Simulation summary

Compound & System & Functional & Remark & Shift of the vacuum level by the adsorbate (relative to the adsorbate-free surface) [eV] \\
\hline
Al2O3(0001) (α phase, fluorinated, bridging F: 15.3 nm⁻²) & reacted atomic O (turned into FO (with F from the slab, on Al)), coverage 0.73 per nm² & r²SCAN on r²SCAN+rVV10 geometries & other products may be lower & 0.06 \\